r²SCAN+rVV10 gives a free-standing (101) slab of monoclinic (P21/c) ZrO2 with 8 cation layers (2 H2O adsorbed on each surface per 42 Å² cell) (remark: not checked against measurements) an effective coordination number (ECN) in cation layer 1 from the surface, top and bottom averaged of 5.8, an effective coordination number (ECN) in cation layer 2 from the surface, top and bottom averaged of 6.6, an effective coordination number (ECN) in cation layer 3 from the surface, top and bottom averaged of 6.6 and an effective coordination number (ECN) in cation layer 4 from the surface, top and bottom averaged of 6.7.
HSE06 on r²SCAN geometries gives a Zn atom (bonded to 4 O; 2.71 Å from the defect) at interstitial H (charge +1; as a hydroxyl; nearest metals In at 2.7 Å, Zn at 2.7 Å, Zn at 2.8 Å, In at 2.8 Å and In at 2.9 Å) in In-Ga-Zn oxide (amorphous, 4:1:1 metal atomic ratio) (remark: such values missed their lab check; a learned potential made the glass) a ⁶⁷Zn NMR quadrupolar coupling parameter C_Q of -28.2 MHz.